Calculated properties

crystal	symmetry	case	method	computed widest gap near the Fermi level [eV]	computed gap between filled and empty levels [eV]
In4AlP4Sb	I-4m2	point defect Ge_P (next to 4 In), substituted fraction x = 1/12	WC	0.206	0.000
CsPbIrH6	P3m1	neutral Cs vacancy, 72-atom cell	r2SCAN meta-GGA	0.950	0.316
TiMnO4	P2_1/c	-	vdW-DF-C09	0.464	0.464
ScIn3S6	R3	point defect Sb_S (site 2 of 2), substituted fraction x = 1/18	HSE06 hybrid DFT	0.705	0.000